At the r2SCAN+rVV10//rev-vdW-DF2 level, the bond-breaking step MoCl5* → MoCl4* + Cl* on chlorine-precovered molybdenum (110), 8.0 Cl nm⁻² (1.12 nm² of surface per periodic cell) (remark: the same calculation in rev-vdW-DF2 missed its lab check on clean surfaces' barriers; the barrier may be too high, as the path starts above the reactants' lowest state; the layer rearranges into a higher form than its reference, and a lower one may exist; the barrier may be too low, as DFT didn't follow the whole path; any barrier to entering the layer is left out) shows a transition-state energy referenced to the vapour-phase reactant of -1.09 eV.

At the ωB97M-V//r2SCAN+rVV10 level, pyridine adsorbed on Si(111), with one CH3 on each top Si atom (molecular adsorbate, areal density 0.87 nm⁻²) (remark: not checked against measurements) shows an adsorption energy (negative if bound) of -0.38 eV.

At the DFT (PBEsol) level, antisite disorder in TiSi2 [Fddd] (long-range order parameter 0.74, where 1 is ordered and 0 random) shows a density of states at the Fermi level of 0.46 states/(eV atom) and an excess energy per atom over the defect-free crystal of 0.205 eV/atom.

According to r2SCAN + defect scattering theory, interstitial copper in CoSi2 [Fm-3m] (remark: not checked against measurements) has a residual resistivity per atomic percent in the dilute limit of 7.66 μΩ cm per at.%.

At the HSE06 on r2SCAN+rVV10 geometries level, polar orthorhombic (Pca21) HfO2 with uncompensated vacancies on 1.56% of the O sites ((111) film at +2% biaxial strain, Hf32O63 cell, uniform polarization reversal with oxygen crossing the cation planes, through Pbcm) (remark: not checked against measurements) shows a polarization reversal barrier of 209.6 meV per formula unit.

According to binary-encounter-Bethe (BEB) theory on Hartree-Fock orbitals with an ωB97M-V threshold, gaseous Co(EtCp)2 (name: bis(ethylcyclopentadienyl)cobalt) (remark: not checked against measurements; its ionization threshold is unsure; Hartree-Fock's electronic state may differ from DFT's) has a total cross section for ionization by electron impact at 50 eV of 30.8 Å², a total cross section for ionization by electron impact at 70 eV of 33.2 Å², a total cross section for ionization by electron impact at 100 eV of 32.9 Å², a total cross section for ionization by electron impact at 200 eV of 26.9 Å², a total cross section for ionization by electron impact at 500 eV of 16.2 Å² and a total cross section for ionization by electron impact at 1000 eV of 9.97 Å².

According to scalar-relativistic Hartree-Fock, a two-atom system of uncharged Mg and Te in free space (lowest-lying state found, central collision (b = 0), energy in the centre-of-mass frame) (remark: not checked against measurements; the basis may hold a barely bound electron too tightly) has a r_min(E = 3000 eV) of 0.3575 Å.

At the rev-vdW-DF2 on r2SCAN+rVV10 geometries level, the reaction Si-N + HBr → Si-Br + H-N of one molecule with one Si-N bond in Si2N2O in non-crystalline form (one representative scissile bond of 1.75 Å making angles of 131° and 132° at N, first shells: 2 O and 2 N around the attacked Si, 3 Si around the leaving N) (remark: barely checked against measurements; a learned potential made the glass; probably about 0.2 eV too low, to judge by coupled cluster on molecules) shows a transition-state energy relative to the gas-phase molecule and pristine glass of 2.83 eV and an activation energy Ea from the lowest-energy pre-reaction state at the bond of 1.41 eV.